| Compound | Case | Method | Remark | Result |
|---|---|---|---|---|
| β-Si3N4 | Ta(i) center, net spin 2 μB at charge +3 and 3 μB at charge +2 | DD-r²SCAN + one-dimensional multiphonon theory with HSE06 coupling | the repulsion is overstated; such values missed their lab check badly, and real capture can be far faster | σp(T = 300 K) for direct multiphonon capture of a hole at a defect of charge +2 5.3e-24 cm² |
| Ir(111) clean surface | reaction MoO2Cl2 → MoO2Cl* + Cl* (dissociative adsorption), 1.02 nm² cell | r²SCAN+rVV10 | this method missed its lab check on barriers; a higher saddle may lie on the way; the saddle covers only a later part of the step; the saddle covers only part of the step | reverse barrier height Eb,rev 0.21 eV |